Computed values

| compound | space group | system | method | remark | result |
|---|---|---|---|---|---|
| a free-standing (101) film of 6 cation layers cut from anatase (I41/amd) TiO2 | - | 2×1 cell, bare, doped with 1 Ce for Ti per 39 Å² cell, dopants in the outermost cation layer | one-shot HSE06 on r2SCAN+rVV10 orbitals and geometries | the same calculation in r2SCAN+rVV10 missed its lab check | Ce segregation energy relative to the film centre, negative when favourable -0.918 eV per Ce |
| zircon-type ZrSiO4 | - | substitutional Mo on the Si site | DD-RSH-CAM | - | highest stable defect charge state 2 e |
| TiN(111), with a full layer of NH in the places of the next N | - | C atom (bonded to 3 H and Al; one of 2 alike) of intact adsorbed AlMe2Cl, coverage 1.08 per nm² | r2SCAN ΔSCF on r2SCAN+rVV10 geometries | not checked against measurements; an idealized termination; a bond of the surface opens | initial-state part of the C 1s shift (relative to C bonded to 3 H and Al in gaseous AlMe2Cl, after adding the adsorbate-free surface's work function) -2.24 eV |
| Ti2AlC | No. 194 | F bound to the C vacancy, F next to 6 Ti, including the vacancy's formation, F taken from F2 gas, removed C referred to the pure element | r2SCAN+rVV10 on rescaled r2SCAN geometries | not checked against measurements | solution energy without ZPE correction -1.37 eV; ΔE_sol (with r2SCAN ZPE correction) -1.35 eV |
| perovskite SrHfO3:Zn,Ta (1 Zn_Hf + 2 Ta_Hf per 8 f.u.) | - | lowest arrangement found, stress-free, space group P-1, pseudocubic axes a ≤ b ≤ c | LDA | not checked against measurements | lattice parameter a 3.996 Å; lattice parameter b 4.009 Å; cell length c 4.017 Å; volume per f.u. 64.35 Å³; mean interoctahedral B–X–B bond angle 157.4 deg; max(abs(α − 90°), abs(β − 90°), abs(γ − 90°)) 0.3 deg |
| bare rutile SnO2(110) | - | etch step *OH + *OH → *O + H2O(g) (H2O forming from OH and a neighbouring OH; once the site has reacted with 2 HBr), 1.29 nm² cell | RPBE//r2SCAN+rVV10 | not checked against measurements; includes a rearrangement after desorption; sensitive to the slab's thickness | energy required to desorb the volatile reaction product 0.23 eV |
| Ag | Fm-3m | Al on Ag's site at the coherent twin boundary on (111) | RPBE on rescaled r2SCAN geometries (VASP) | not checked against measurements | segregation energy at the site closest to the fault plane (negative = bound) -0.016 eV |
| inward diffusion of H at the Si/Ti-terminated C54-TiSi2(131) surface | - | axes a < b < c, the most weakly bound atom of an adsorbed layer of 9.5 H atoms/nm² (7 per cell), with the others left on the surface, from its most stable site up to 2.15 Å deep to that 2.15 to 4.3 Å deep | rev-vdW-DF2 | not checked against measurements | overall activation barrier Ea (not ZPE-corrected) 0.48 eV; ZPE-corrected barrier minus uncorrected barrier 0 eV; ν0(300 °C) 7.3e+12 s⁻¹ |
| gas-phase metathesis of RhF6 with SiH3N(CH3)2 to form Rh(N(CH3)2)F5 and SiH3F | - | - | PBE0-D3(BJ)//ωB97X-D3(BJ) | not checked against measurements | H(TS) − H(separated reactants) at 298 K on the quartet path -155.1 kJ mol⁻¹ |
| insertion channel of the gas-phase SiHCl + Si(CH3)4 reaction leading to CH3SiHClSi(CH3)2CH3 | - | - | ωB97M-V//ωB97X-D3(BJ) | - | molar reaction enthalpy ΔrH at T = 298 K -178.3 kJ mol⁻¹; molar Gibbs energy change on reaction at 100 °C and a pressure of 1 bar -125.0 kJ mol⁻¹; molar Gibbs energy change on reaction at 200 °C and a pressure of 1 bar -109.8 kJ mol⁻¹; molar Gibbs energy change on reaction at 300 °C and a pressure of 1 bar -94.6 kJ mol⁻¹; molar Gibbs energy change on reaction at 400 °C and a pressure of 1 bar -79.5 kJ mol⁻¹ |
| amorphous In-Ga-Zn oxide (In:Ga:Zn = 2:3:1) | - | Ga atom (bonded to 5 O; 3.33 Å from the defect) at interstitial H (charge -1; as H on metal; nearest metals In at 1.7 Å, In at 3.0 Å, Ga at 3.1 Å, Ga at 3.3 Å and Ga at 3.6 Å) | r2SCAN | not checked against measurements; a learned potential made the glass; usually not the lowest form at this charge; without the cell's charged background, about 0.2 eV higher per unit of positive charge; with the core hole its sign may differ | Ga 1s binding energy shift without final-state effects, relative to the Ga average in the defect-free film -0.51 eV; initial-state contribution to the Ga 1s binding energy shift, referenced to the same atom with no defect present -0.05 eV |
| ruthenium monosilicide (RuSi) | No. 221 | Rh diffusion by exchange with a vacancy, on Si's site, paired with a vacancy of Si | r2SCAN | - | net atomic charge of Rh from Bader analysis, lowest-energy state -0.20 e; magnetic moment of Rh in the lowest-energy state 0 Bohr magnetons; ΔV_rel (ground state) -2.7 Å³; minimum Rh-Ru distance in the ground state 2.57 Å; minimum Rh-Si distance in the ground state 2.86 Å |
| amorphous InGaZnO_x (In/Ga/Zn molar ratio 1/4/1) | - | O atom (bonded to 2 In, 1 Ga and 1 Zn; 3.37 Å from the defect) at an O vacancy holding one H (charge -1; as H on metal; the missing O was bonded to 2 Ga and 1 Zn; nearest metals Ga at 1.5 Å, Ga at 1.5 Å, Zn at 2.1 Å, Zn at 3.5 Å and Zn at 3.6 Å) | HSE06 on r2SCAN geometries | such values missed their lab check; a learned potential made the glass; metals trap two of the electrons, and in HSE06 such forms are almost never as stable as charge +1 | C_Q(¹⁷O) 3.22 MHz |
| reaction Si2H6* → SiH3SiH2* + H* on Si-terminated PtSi(011) (axes b < a < c) precovered with 3.8 CH2CHCH2 per nm² | - | 1.58 nm² cell | RPBE//rev-vdW-DF2 | the saddle has no imaginary mode on a rigid slab; the barrier may be too low, as DFT didn't follow the whole path; it binds differently on the clean surface | transition-state energy relative to that on the clean surface, both referenced to the gas phase 0.93 eV |
| H-covered 4H-SiC(0001) face (H:Si = 1:1 in the top layer) after 6.1 H per nm² are replaced by I | - | 0.98 nm² cell | r2SCAN+rVV10 | on the hexagonally stacked one of this polytype's two terraces | average Bader charge on added I atoms coordinated to 1 Si -0.54 e; average I–Si bond length of added I bonded to 1 Si 2.483 Å |
| Si2H6* → SiH3SiH2* + H* on a CoSi(100) slab (Co/Si-terminated) with a preadsorbed EtCp coverage of 1.9 nm⁻² | - | 1.56 nm² cell | RPBE//rev-vdW-DF2 | it may split as it lands | ETS − EIS, with the adsorbed reactant as initial state 0.39 eV |